YbMgGa₄ (P-6m2) by r2SCAN meta-GGA → real part of the dielectric function at 633 nm 16, absorptive part ε_2 of the complex permittivity for 633 nm light 32
Sc₃NiRu₂ (Cmmm) by r2SCAN meta-GGA → real part of the dielectric function at 633 nm 1.2, absorptive part ε_2 of the complex permittivity for 633 nm light 12
ScZr₂Rh (P4mm) by r2SCAN meta-GGA → real part of the dielectric function at 633 nm -4.1, absorptive part ε_2 of the complex permittivity for 633 nm light 21
Ca2Y (P-3m1) by r2SCAN meta-GGA → real part of the dielectric function at 633 nm -6.2, absorptive part ε_2 of the complex permittivity for 633 nm light 8.2
Sc5MgRh6 (Immm) by r2SCAN meta-GGA → real part of the dielectric function at 633 nm -7.0, absorptive part ε_2 of the complex permittivity for 633 nm light 11
TaNiPtCu (I-4m2) by r2SCAN meta-GGA → real part of the dielectric function at 633 nm 17, absorptive part ε_2 of the complex permittivity for 633 nm light 25
Ca₂Pd₂Au (C2/c) by r2SCAN meta-GGA → real part of the dielectric function at 633 nm -4.0, absorptive part ε_2 of the complex permittivity for 633 nm light 14
FeH₃ (Pm-3m) by r2SCAN meta-GGA → real part of the dielectric function at 633 nm -2.3, absorptive part ε_2 of the complex permittivity for 633 nm light 11
Ba₈IrPdPt₂ (Cmmm) by r2SCAN meta-GGA → real part of the dielectric function at 633 nm -2.8, absorptive part ε_2 of the complex permittivity for 633 nm light 8.8
Sc3PdN (Pm-3m) by r2SCAN meta-GGA → real part of the dielectric function at 633 nm 7.2, absorptive part ε_2 of the complex permittivity for 633 nm light 11
Ca₂Bi (P4/nmm) by r2SCAN+rVV10 → real part of the dielectric function at 633 nm 10, absorptive part ε_2 of the complex permittivity for 633 nm light 6.3
Sr2Pt3Ge5 (Ibam) by r2SCAN meta-GGA → real part of the dielectric function at 633 nm -3.3, absorptive part ε_2 of the complex permittivity for 633 nm light 16